antipolar orthorhombic (Pbca) Hf0.5Zr0.5O2 with Lu on 6.25% of the cation sites and compensating vacancies on 1.56% of the O sites (clamped to the polar phase's (111) plane at -2% biaxial strain, in its own lowest orientation, one quasi-random Hf15Zr15Lu2O63 cell) was studied in LDA (remark: not checked against measurements), where its energy relative to the polar Pca21 film equals -13.8 meV per formula unit.